[GGA-PBEsol] cubic Rb2LiAsF6 (space group Fm-3m), [001] axis strained uniaxially by -1.2%: computed smallest direct gap = 4.870 eV
[GW (G0W0@HSE06)] B-type Y2O3, (010) plane strained biaxially by +1.5%: computed smallest direct gap = 6.285 eV; vs experiment: unstrained Y2O3 (cubic, Ia-3): band gap = 5.6 eV
[M05-2X] C32H30O8S2 (space group P-1): computed smallest direct gap = 3.311 eV
[PBEsol0] monoclinic K2Hg2STeSe (space group Cm): computed smallest direct gap = 1.870 eV